(101)-oriented Ga3 Ir2 Pd1 surface in No. 123, 8.4 Å slab / HSE / electronic density of states near the Fermi level (within about 0.2 eV) 0.239 states/eV per atom
(100)-oriented Cu3 Pd2 Y2 surface in No. 12, 13.3 Å slab / r²SCAN / electronic density of states near the Fermi level (within about 0.2 eV) 0.480 states/eV per atom
Mo2 Ni1 Rh1 in No. 47 / HISS / electronic density of states near the Fermi level (within about 0.2 eV) 0.451 states/eV per atom / ⟨vF⟩ 5.343 10⁵ m/s
CuIn3 in P21/m, (110) surface, 10.6 Å film / r²SCAN+D4 (remark: doubtful) / electronic density of states near the Fermi level (within about 0.2 eV) 0.364 states/eV per atom
LaCo2Zn5 in Immm, (010) surface, 10.8 Å film / r²SCAN+rVV10 / electronic density of states near the Fermi level (within about 0.2 eV) 0.540 states/eV per atom
(100)-oriented Ir1 Ru1 Si2 Sr1 surface in No. 119, 12.5 Å slab / GGA-PBEsol / electronic density of states near the Fermi level (within about 0.2 eV) 0.503 states/eV per atom
NbCuAl in I4mm, (100) surface, 5.7 Å film / HSE / electronic density of states near the Fermi level (within about 0.2 eV) 0.319 states/eV per atom
Ga2 La1 Pd1 Pt1 in No. 129 / r²SCAN / electronic density of states near the Fermi level (within about 0.2 eV) 0.653 states/eV per atom
La3 Ni1 Pt2 Sn2 Zn1 in No. 38 / HSE (remark: doubtful: the average over energy may be far from the value at the Fermi level itself, and can even change the other way) / electronic density of states near the Fermi level (within about 0.2 eV) 0.470 states/eV per atom
(10-11)-oriented Au3 Sb2 surface in No. 164, 9.5 Å slab / SCAN+rVV10 / electronic density of states near the Fermi level (within about 0.2 eV) 0.416 states/eV per atom
ordered Zr0.8Ti0.2N in No. 87 / vdW-DF2 / electronic density of states near the Fermi level (within about 0.2 eV) 0.415 states/eV per atom
(110)-oriented Ga1 Ru1 Sc1 Zr1 surface in No. 99, 6.9 Å slab / r²SCAN / electronic density of states near the Fermi level (within about 0.2 eV) 0.805 states/eV per atom
Fe1 Ir3 Ru1, (001)-oriented slab, ~10 Å thick, indexed on the ordered crystal's axes / GGA-PBEsol / electronic density of states near the Fermi level (within about 0.2 eV) 1.142 states/eV per atom / degree of spin polarisation around EF 3.62 % / largest local spin magnetic moment μ_spin 2.051 μ_B
(100)-oriented Au2 Pd6 Zr1 surface in No. 12, 16.8 Å slab / GGA-PBEsol / electronic density of states near the Fermi level (within about 0.2 eV) 0.553 states/eV per atom
(11-20)-oriented C2 Hf3 Nb1 Si2 surface in No. 156, 8.0 Å slab / GGA-PBEsol / electronic density of states near the Fermi level (within about 0.2 eV) 0.441 states/eV per atom
Sr5CaZn4 in P4/mmm, (110) surface, 5.4 Å film / r²SCAN (remark: doubtful) / electronic density of states near the Fermi level (within about 0.2 eV) 0.839 states/eV per atom
Ag4 Au3 Mg2 in No. 12 / r²SCAN+SOC / electronic density of states near the Fermi level (within about 0.2 eV) 0.234 states/eV per atom
damiaoite (PtIn2), (311) facet, 5.8 Å slab / N12 / electronic density of states near the Fermi level (within about 0.2 eV) 0.630 states/eV per atom
Au3Ag4 in C2/m / HSE / electronic density of states near the Fermi level (within about 0.2 eV) 0.210 states/eV per atom
(010)-oriented Al8 Cu1 Ru3 surface in No. 71, 12.5 Å slab / GGA-PBEsol / electronic density of states near the Fermi level (within about 0.2 eV) 0.224 states/eV per atom
(11-20)-oriented Au2 In1 Sb1 surface in No. 187, 6.5 Å slab / sX-LDA (remark: doubtful) / electronic density of states near the Fermi level (within about 0.2 eV) 0.502 states/eV per atom
Co7 Rh3 in No. 38 / GGA-PBEsol / electronic density of states near the Fermi level (within about 0.2 eV) 1.131 states/eV per atom / degree of spin polarisation around EF -17.22 % / Hill shear modulus 117.2 GPa / VRH Young's modulus 302.0 GPa / largest local spin magnetic moment μ_spin 1.790 μ_B / Poisson's ratio νH in the Hill approximation 0.288
(010)-oriented Cu1 Ge4 La2 Pt1 surface in No. 38, 4.3 Å slab / GGA-PBEsol / electronic density of states near the Fermi level (within about 0.2 eV) 0.574 states/eV per atom
Ge1 Ta1 Te4 in No. 36, two-dimensional (2D) nanosheet, 1-layer / LDA (remark: doubtful) / electronic density of states near the Fermi level (within about 0.2 eV) 0.459 states/eV per atom
(110)-oriented Co1 Mo1 Nb2 surface in No. 225, 6.6 Å slab / HSE / electronic density of states near the Fermi level (within about 0.2 eV) 0.515 states/eV per atom / degree of spin polarisation around EF -3.38 % / largest local spin magnetic moment μ_spin 1.954 μ_B
(100)-oriented In3 Mg2 Y1 surface in No. 65, 9.0 Å slab / GGA-PBEsol / electronic density of states near the Fermi level (within about 0.2 eV) 0.610 states/eV per atom
(100)-oriented Ge1 Si3 Ti1 Zr1 surface in No. 5, 6.5 Å slab / GGA-PBEsol / electronic density of states near the Fermi level (within about 0.2 eV) 0.601 states/eV per atom
(101)-oriented Au3 Ca2 Sr1 surface in No. 123, 3.4 Å slab / WC / electronic density of states near the Fermi level (within about 0.2 eV) 0.656 states/eV per atom
Ag1 Cu3 in No. 166 / AM05 / electronic density of states near the Fermi level (within about 0.2 eV) 0.284 states/eV per atom
(110)-oriented Al1 Pd1 Rh1 Zn1 surface in No. 99, 4.3 Å slab / HSE12s / electronic density of states near the Fermi level (within about 0.2 eV) 0.282 states/eV per atom
Ba1 Ge2 Ni1 in No. 166 / v2-sregTM / electronic density of states near the Fermi level (within about 0.2 eV) 0.426 states/eV per atom / ⟨vF⟩ 5.251 10⁵ m/s
Al1 Mg1 Zr1, (10-10)-oriented slab, film thickness ~14 Å, plane indexed on the ordered lattice, Si replacing the outermost Al atoms / r²SCAN (remark: doubtful: the average over energy may be far from the value at the Fermi level itself, and can even change the other way) / electronic density of states near the Fermi level (within about 0.2 eV) 0.580 states/eV per atom